DFT results

Calculations on SrCaSe2 (space group P4/nmm) with r2SCAN+rVV10 yield an average Sr Bader charge of 1.49 e, an average Ca Bader charge of 1.52 e and an average Se Bader charge of -1.50 e.
With r²SCAN, we obtain for Pt5Ca2Si2 (space group P4/mmm, tetragonal) an average Ca Bader charge of 1.41 e, an average Pt Bader charge of -0.97 e and an average Si Bader charge of 1.03 e.
With r2SCAN+U+rVV10, we obtain for Tl2VBr4 (space group Pbam) an average Tl Bader charge of 0.67 e, an average V Bader charge of 1.36 e and an average Br Bader charge of -0.67 e.
Calculations on CaBiF5 (space group P21/c) with r²SCAN yield an average Ca Bader charge of 1.71 e, an average Bi Bader charge of 2.25 e and an average F Bader charge of -0.79 e.
With r2SCAN+rVV10, we obtain for Bi4Sc5Te (space group I4/m, tetragonal) an average Sc Bader charge of 1.55 e, an average Bi Bader charge of -1.58 e and an average Te Bader charge of -1.41 e.
With r²SCAN, we obtain for In2CuLa8 (space group C2/m, monoclinic) an average La Bader charge of 0.65 e, an average Cu Bader charge of -1.69 e and an average In Bader charge of -1.74 e.
With r2SCAN+rVV10, we obtain for NbCuTl2S4 (space group Fddd, orthorhombic) an average Tl Bader charge of 0.66 e, an average Cu Bader charge of 0.47 e, an average Nb Bader charge of 1.83 e and an average S Bader charge of -0.91 e.
Calculations on Bi2CsS4 (space group P-1, triclinic) with r2SCAN+rVV10 yield an average Cs Bader charge of 0.81 e, an average Bi Bader charge of 1.35 e and an average S Bader charge of -0.88 e.
With r²SCAN, we obtain for In3ZnCu8 (space group R3m, rhombohedral) an average Cu Bader charge of -0.20 e, an average Zn Bader charge of 0.31 e and an average In Bader charge of 0.43 e.
Calculations on C12H15Cl2CoN4O (space group P-1, triclinic) with r2SCAN+rVV10 yield an average Co Bader charge of 1.29 e, an average C Bader charge of 0.24 e, an average O Bader charge of -1.23 e, an average N Bader charge of -1.22 e, an average H Bader charge of 0.22 e and an average Cl Bader charge of -0.69 e.
Calculations on Sr3Ge2B6O16 (space group P-1) with r²SCAN yield an average Sr Bader charge of 1.69 e, an average Ge Bader charge of 2.50 e, an average B Bader charge of 2.43 e and an average O Bader charge of -1.54 e.
Calculations on IrRh4Ni (space group Cmc21, orthorhombic) with r²SCAN yield an average Ni Bader charge of 0.31 e, an average Rh Bader charge of -0.02 e and an average Ir Bader charge of -0.21 e.
Calculations on AuRu2Hf3 (space group P4/mmm, tetragonal) with r²SCAN yield an average Hf Bader charge of 1.58 e, an average Ru Bader charge of -1.65 e and an average Au Bader charge of -1.46 e.
With r²SCAN, we obtain for FeVSi (space group Amm2, orthorhombic) an average V Bader charge of 1.03 e, an average Fe Bader charge of -0.24 e and an average Si Bader charge of -0.79 e.
With r2SCAN+rVV10, we obtain for BiInSn2Te4 (space group I-4m2) an average Bi Bader charge of 0.59 e, an average In Bader charge of 0.61 e, an average Sn Bader charge of 0.67 e and an average Te Bader charge of -0.63 e.
With r²SCAN, we obtain for Pd4MnV (space group Pmmm, orthorhombic) an average V Bader charge of 1.16 e, an average Mn Bader charge of 0.86 e and an average Pd Bader charge of -0.50 e.
Calculations on Hf4C2Bi (space group R-3m, rhombohedral) with r²SCAN yield an average Hf Bader charge of 1.37 e, an average C Bader charge of -2.29 e and an average Bi Bader charge of -0.89 e.
Calculations on ordered CaRhGe0.5Si0.5 (space group P4mm, tetragonal) with r²SCAN yield an average Ca Bader charge of 1.33 e, an average Rh Bader charge of -0.88 e, an average Ge Bader charge of -0.68 e and an average Si Bader charge of -0.21 e.
With r²SCAN, we obtain for Cr4CuGeS8 (space group F-43m, cubic) an average Cu Bader charge of 0.59 e, an average Cr Bader charge of 1.40 e, an average Ge Bader charge of 1.11 e and an average S Bader charge of -0.91 e.
Calculations on (NH4)3Al2(PO4)3 (space group C2/c) with r²SCAN yield an average N Bader charge of -1.20 e, an average H Bader charge of 0.51 e, an average Al Bader charge of 2.61 e, an average P Bader charge of 3.90 e and an average O Bader charge of -1.62 e.
Calculations on RuMnV (space group I4mm, tetragonal) with r²SCAN yield an average V Bader charge of 0.89 e, an average Mn Bader charge of 0.21 e and an average Ru Bader charge of -1.10 e.
With r2SCAN+U, we obtain for TaFeO4 (space group Pnc2, orthorhombic) an average Fe Bader charge of 1.98 e, an average Ta Bader charge of 3.04 e and an average O Bader charge of -1.25 e.
Calculations on Ga3Zn (space group Pm-3m, cubic) with r²SCAN yield an average Zn Bader charge of 0.12 e and an average Ga Bader charge of -0.04 e.
With r2SCAN+rVV10, we obtain for Rb8Br3Cl4 (space group C2/m, monoclinic) an average Rb Bader charge of 0.81 e, an average Br Bader charge of -0.85 e and an average Cl Bader charge of -0.87 e.
With r²SCAN, we obtain for Au3Rh2Ti3 (space group P-62m, hexagonal) an average Ti Bader charge of 1.53 e, an average Rh Bader charge of -1.15 e and an average Au Bader charge of -0.76 e.
Calculations on Al2AsP (space group P-4m2) with r²SCAN yield an average Al Bader charge of 2.14 e, an average As Bader charge of -2.09 e and an average P Bader charge of -2.18 e.
Calculations on FeNa2S2 (space group Ibam, orthorhombic) with r²SCAN yield an average Na Bader charge of 0.85 e, an average Fe Bader charge of 0.92 e and an average S Bader charge of -1.32 e.
With r²SCAN, we obtain for WTiB4 (space group Immm, orthorhombic) an average Ti Bader charge of 1.52 e, an average W Bader charge of 1.11 e and an average B Bader charge of -0.66 e.
With r²SCAN, we obtain for AlAgNi6 (space group P4/mmm, tetragonal) an average Ni Bader charge of -0.31 e, an average Ag Bader charge of -0.16 e and an average Al Bader charge of 2.05 e.
With r²SCAN, we obtain for HoH3 (space group P-3c1, trigonal) an average Ho Bader charge of 1.89 e and an average H Bader charge of -0.63 e.
Calculations on BeHgSe2 (space group I-42d, tetragonal) with r²SCAN yield an average Hg Bader charge of 0.44 e, an average Be Bader charge of 1.64 e and an average Se Bader charge of -1.04 e.
Calculations on Rh6TiZr5 (space group C2/m, monoclinic) with r²SCAN yield an average Zr Bader charge of 1.61 e, an average Ti Bader charge of 1.48 e and an average Rh Bader charge of -1.59 e.